amorphous mixed oxide of indium, gallium and zinc in the atomic proportions 2:3:1, O atom (bonded to 2 Ga and 1 Zn; 2.83 Å from the defect) at an O vacancy holding one H (charge +1; as H on metal; the missing O was bonded to 1 In and 2 Ga; nearest metals Ga at 1.8 Å, In at 1.9 Å, Ga at 2.8 Å, Ga at 3.3 Å and Ga at 3.4 Å) by r²SCAN (remark: not checked against measurements; a learned potential made the glass; without the cell's charged background, about 0.2 eV higher per unit of positive charge; with the core hole its sign may differ) -> initial-state chemical shift of the O 1s binding energy from its mean in the defect-free film 0.44 eV, initial-state chemical shift of the O 1s XPS binding energy from the same atom's defect-free value 0.14 eV